Formula & Symmetry & Functional & Remark & Energy of mixing from Co5Ni4Cu3 and Co5Ni4Ag3 in the Cm structure [meV/atom] \\
\hline
Co$_5$Ni$_4$CuAg$_2$ & Cm, No. 8 & EAM (force field) & doubtful: the cells may differ in a second way, such as a distortion that only some of them made, so their differences needn't come from the stated change & 27.05 \\